Co2MnGa(110)/LaPt2(110) | r2SCAN+rVV10 | interface separation energy: 3.17 J m-2 | shortest interatomic distance across the interface: 2.54 Å | ΔΦ (Co2MnGa relative to LaPt2): 1.48 eV
Ge(001)/Ag3Sb interface | r²SCAN | interface energy per unit area: 0.56 J m-2
β-Al0.25In0.25Ga1.5O3/β-Al1.5In0.25Ga0.25O3 interface (substrate: β-Al0.25In0.25Ga1.5O3(010)) | a dielectric-dependent hybrid + spin-orbit coupling | ΔEc (β-Al1.5In0.25Ga0.25O3 relative to β-Al0.25In0.25Ga1.5O3): 0.927 eV | computed bandgap of β-Al0.25In0.25Ga1.5O3: 4.944 eV | computed bandgap of β-Al1.5In0.25Ga0.25O3: 6.067 eV
c-BN(001)/Nb3Ga interface | r²SCAN | interface energy per unit area: 3.05 J m-2